Compound & Symmetry & Theory & Result \\
\hline
Y₆NiSe₃S₂ & C2/m & r2SCAN & average net Bader charge per Y atom 1.71 e; average net Bader charge per Ni atom -2.48 e; average net Bader charge per Se atom -1.52 e; average net Bader charge per S atom -1.62 e \\
CaMgRh₂Ge₂ & P4mm & r2SCAN & average net Bader charge per Ca atom 1.36 e; average net Bader charge per Mg atom 1.51 e; average net Bader charge per Rh atom -0.78 e; average net Bader charge per Ge atom -0.65 e \\